Simulation summary

Task: estimate the r2SCAN+rVV10 result for Cs1 Cu1 F6 Fe1 (P2₁).
Answer: current spin polarization along the optimal direction 0.0 %, largest altermagnetic splitting between spin-up and spin-down bands 0.00 eV, mean altermagnetic band splitting 0.000 eV and altermagnetic (AM) stabilisation energy ΔE = min(E_non-AM) − min(EAM) -10.5 meV per magnetic atom

Q: What does r2SCAN+U give for Fe3 O8 Sr2 Y1 (P4/mmm)?
A: The current spin polarization along the optimal direction is 0.0 %, the largest altermagnetic splitting between spin-up and spin-down bands is 0.00 eV and the mean altermagnetic band splitting is 0.000 eV.

Task: estimate the r2SCAN+U result for B2 Fe2 O5 (P-1).
Answer: current spin polarization along the optimal direction 0.0 %, largest altermagnetic splitting between spin-up and spin-down bands 0.00 eV and mean altermagnetic band splitting 0.000 eV

Task: estimate the r²SCAN result for Mn2GeO6 (P-421m).
Answer: current spin polarization along the optimal direction 0.0 %, largest altermagnetic splitting between spin-up and spin-down bands 0.00 eV, mean altermagnetic band splitting 0.000 eV and altermagnetic (AM) stabilisation energy ΔE = min(E_non-AM) − min(EAM) -1.9 meV per magnetic atom

Q: What does r2SCAN+U+rVV10 give for NaTiCl3 (Pnma)?
A: The current spin polarization along the optimal direction is 0.0 %, the largest altermagnetic splitting between spin-up and spin-down bands is 0.00 eV, the mean altermagnetic band splitting is 0.000 eV and the altermagnetic (AM) stabilisation energy ΔE = min(E_non-AM) − min(EAM) is -4.5 meV per magnetic atom.

Q: What does r²SCAN give for AgCrP2S6 (P2/c)?
A: The current spin polarization along the optimal direction is 0.0 %, the largest altermagnetic splitting between spin-up and spin-down bands is 0.00 eV and the mean altermagnetic band splitting is 0.000 eV.

Q: What does r2SCAN+U give for monoclinic V₂O₃?
A: The current spin polarization along the optimal direction is 0.0 %, the largest altermagnetic splitting between spin-up and spin-down bands is 0.00 eV, the mean altermagnetic band splitting is 0.000 eV and the altermagnetic (AM) stabilisation energy ΔE = min(E_non-AM) − min(EAM) is -16.6 meV per magnetic atom.

Q: What does r2SCAN+rVV10 give for Ag1 Bi3 Ca3 Mn1 (Cc)?
A: The current spin polarization along the optimal direction is 0.0 %, the largest altermagnetic splitting between spin-up and spin-down bands is 0.00 eV, the mean altermagnetic band splitting is 0.000 eV and the altermagnetic (AM) stabilisation energy ΔE = min(E_non-AM) − min(EAM) is -0.7 meV per magnetic atom.

Q: What does r²SCAN give for Co2 Ga2 S3 Se2 (P-3m1)?
A: The current spin polarization along the optimal direction is 0.0 %, the largest altermagnetic splitting between spin-up and spin-down bands is 0.00 eV and the mean altermagnetic band splitting is 0.000 eV.

Task: estimate the r2SCAN+U result for FeVO(PO4) (C2/c).
Answer: current spin polarization along the optimal direction 0.0 %, largest altermagnetic splitting between spin-up and spin-down bands 0.00 eV, mean altermagnetic band splitting 0.000 eV and altermagnetic (AM) stabilisation energy ΔE = min(E_non-AM) − min(EAM) -7.9 meV per magnetic atom

Q: What does r2SCAN+rVV10 give for Br6 Cr1 Ti1 (P-31c)?
A: The current spin polarization along the optimal direction is 0.0 %, the largest altermagnetic splitting between spin-up and spin-down bands is 0.00 eV and the mean altermagnetic band splitting is 0.000 eV.

Task: estimate the r2SCAN+rVV10 result for K2AgHgCl6 (P21/c).
Answer: current spin polarization along the optimal direction 0.0 %, largest altermagnetic splitting between spin-up and spin-down bands 0.00 eV, mean altermagnetic band splitting 0.000 eV and altermagnetic (AM) stabilisation energy ΔE = min(E_non-AM) − min(EAM) -14.1 meV per magnetic atom